Calculated properties

sapphire (Al2O3), point defect P_{O}, electrically neutral, paramagnetic with 1 unpaired e⁻ / PBEsol / P-Al bond length (2 nearest Al atoms) 2.11 Å / stretching force constant between phosphorus and each of its 2 nearest aluminum atoms 18.3 eV/Å² / P–Al distance (3rd to 4th nearest Al atoms) 2.23 Å / P–Al stretching force constant for the 3rd to 4th nearest Al atoms 9.8 eV/Å²
wurtzite AlN, point defect P_{N}, defect charge +1, spin magnetic moment 1 μ_B / PBEsol / d(P–Al) to the closest Al atom 2.22 Å / distance between P and its 2nd closest neighboring Al atom 2.23 Å / 3rd shortest P–Al interatomic distance 2.25 Å / interatomic distance r(P–Al) to the 4th closest Al atom 2.25 Å
cubic AlAs, point defect P_{As}, charge state q = 0 / HSE06 / P-Al bond length (4 nearest Al atoms) 2.40 Å / stretching force constant between phosphorus and each of its 4 nearest aluminum atoms 5.7 eV/Å²
AlSb in F-43m, P on Sb's site, neutral / PBEsol / P-Al bond length (4 nearest Al atoms) 2.45 Å / stretching force constant between phosphorus and each of its 4 nearest aluminum atoms 4.5 eV/Å²